gallium monophosphide, N$_{P}$-Mg$_{Ga}$ associate, charge -1, atom: Mg with 1 N at 2.11 Å and 3 P at 2.52 Å, part of the defect by r²SCAN ΔSCF (remark: such values missed their lab check, which had only other elements; one k-point can split like atoms by about 0.3 eV; the frozen core may make Mg's shifts 10 to 20% too large) => Mg 2p core-level shift with respect to Mg_Ga in the -1 charge state 0.56 eV, Mg 2p initial-state CLS vs. Mg_Ga (q = -1) 0.40 eV, core-hole screening contribution to the Mg 2p binding-energy shift with respect to substitutional Mg_Ga with charge -1 0.16 eV
magnesium monoxide, N$_{O}$-Al$_{Mg}$ associate, charge 0, atom: Mg with 1 N at 2.07 Å and 5 O at 2.11 to 2.14 Å, 2.1 Å from the defect by HSE06 ΔSCF on r²SCAN geometries (remark: such values missed their lab check, which had only other elements; the frozen core may make Mg's shifts 10 to 20% too large) => Mg 2p core-level shift relative to the perfect crystal -0.53 eV